Calculated properties

When orthorhombic titanium disilicide (space group Fddd) (C54-type structure, setting with b < a < c, [010] tensile loading, remaining stresses relaxed to zero) is calculated with RPBE (remark: not checked against measurements), the nominal tensile strain at the stress maximum is 20 %.